Within r2SCAN+U, CaMnF6 in R-3 is found to have a u_rms,∥c(Ca, 298 K) of 0.113 Å, a r.m.s. amplitude of thermal vibration of Ca transverse to the c-axis at T = 298 K of 0.133 Å, a u_rms,∥c(Mn, 298 K) of 0.096 Å, a r.m.s. amplitude of thermal vibration of Mn transverse to the c-axis at T = 298 K of 0.117 Å, a u_rms,∥c(F, 298 K) of 0.152 Å and a r.m.s. amplitude of thermal vibration of F transverse to the c-axis at T = 298 K of 0.158 Å. orthorhombic VSbSe3 in Pnma (at 300 kelvin) was studied in r2SCAN+rVV10, where its median speed of heat-carrying phonons along the highest-κ direction equals 1.6 km/s and its median relaxation time τ of the heat carriers in the direction of maximum thermal conductivity equals 12 ps.